DFT results

formula	symmetry	case	theory	2-atom average of the O net atomic charge (Bader) at 1.4 Å from the defect center [e]	Bader effective charge of an individual O atom at a distance of 2.4 Å from the defect center [e]	Bader effective charge of an individual O atom at a distance of 2.5 Å from the defect center [e]	2-atom average of the O net atomic charge (Bader) at 2.9 Å from the defect center [e]	2-atom average of the O net atomic charge (Bader) at 3.1 Å from the defect center [e]	2-atom average of the O net atomic charge (Bader) at 3.3 Å from the defect center [e]
monoclinic HfO2	P21/c	substitutional Sn impurity at the Hf site neighboring a substitutional In impurity at the Hf site (SnHf–InHf), in the q = -1 charge state	r2SCAN meta-GGA	-1.33	-1.30	-1.29	-1.33	-1.34	-1.29